Computed values

## single Mn atom adsorbed on Si(111) with a monolayer of F (one atop each top-layer Si atom)
r2SCAN+rVV10 results
remark: functionals disagree on its spin; an idealized termination
nearest-neighbour distance to F at the saddle point for the most facile hop: 2.17 Å
adatom height at the transition state of the easiest hop, relative to the clean surface's outermost atom: 1.25 Å
magnitude of the adatom's Hirshfeld spin moment at the transition state of the lowest-barrier hop: 5.73 μB